crystal	system	theory	remark	result
O2 interstitial in amorphous InGaZnO4 with a low mass density of 4.75 g cm⁻³	site by a void, relaxed structure for q = 0: triplet O2, zero metal coordination on each O	r2SCAN	a learned potential made the glass; not checked against measurements, and a related check on crystals missed; one site in one model	transition level below conduction band (0/-1) 0.03 eV
a-SiO2 (OH coverage 4.1 nm⁻²) after O-H(surf) + Ru(PhEt)(Et-chd)(g) → O-Ru(PhEt)(Et-chd·H)(surf)	reaction Ru(PhEt)(Et-chd·H)* + H2 → Ru(Et-chd·H)(H2)* + PhEt, slab cell with a surface area of 1.45 nm²	r2SCAN+rVV10	not checked against measurements; one patch of a glass that a learned potential made; the precursor's own reaction is doubtful; the slab has a lower form	reaction energy (from the separated reactants to the separated products) 1.36 eV